Computed values

According to GGA-PBE, a sheet of HfZrS2Se2 (+1% biaxial strain in its plane) (remark: without LO-TO splitting) has a highest optical phonon frequency at Γ of 294 1/cm.
At the SevenNet-0 (machine-learned potential) level, Ga2YN3 (Immm) (remark: without LO-TO splitting) shows a highest optical phonon frequency at Γ of 537 1/cm.
At the PBE+D3(BJ) level, La5Sn3 (P63/mcm) shows an enthalpy of formation of -0.71 eV per atom.
According to HSE, CdPb2Te3 (P-3m1) has a calculated minimum direct band gap of 1.240 eV.
At the GGA-PBEsol level, a sheet of GeSe (uniaxial strain of +0.75% parallel to the shortest primitive vector) shows an ionization energy of 4.35 eV.
According to MS2, Mo2NbW2C5 (R-3m) (at 10 GPa) has a calculated band-gap energy of 0.00 eV.
At the r²SCAN level, SrZn2As2 (P-3m1) (lattice parameters set to SrMn2As2 values) shows a calculated minimum direct band gap of 0.881 eV.
According to LDA (VWN), SbBP2 (P3m1) (on the lattice of AlBP2) (remark: doubtful) has a mean Fermi velocity ⟨vF⟩ of 5.679 10⁵ m/s.
According to GGA-PBEsol, LaB6 (Pm-3m) (-1.5% biaxial strain in the (001) plane) has a DOS within ~0.2 eV of EF of 0.122 states/eV per atom, an E_strained − E_unstrained of 7.657 meV per atom and a mean in-plane stress σ∥ (positive = tensile) of -8.228 GPa.
According to HSE06@PBE, WMo3S6Se2 (Pmm2) (+1.2% shear strain between [100] and [001]) has a calculated minimum direct band gap of 1.769 eV.
At the GGA-PBEsol level, spinel Y2CdS4 (0.5 GPa) shows a min. optical phonon freq. at Γ (imag. as negative) of 51.61 1/cm and a ne − no of 0.000.
At the HSE level, a sheet of HfSnS4 shows a calculated band-gap energy of 1.20 eV.
At the PET-MAD-S 1.6 (machine-learned potential) level, Mg3GaN (Pm-3m) shows a mean atomic volume of 15.5 A^3/atom.
According to PET-OMAD-S (machine-learned potential), tetragonal Tl2Ba2CuO6 (-1.5% [001] uniaxial strain, lateral dimensions fixed) has an E_strained − E_unstrained of 1.349 meV per atom and a uniaxial stress (+ tensile, − compressive) of -1.882 GPa.
According to DFT-LDA, LiCu5 (P6/mmm) has a DOS within ~0.2 eV of EF of 0.296 states/eV per atom.
According to GGA-PBE, InGaPSb (R3m) has an enthalpy of formation of -0.20 eV per atom.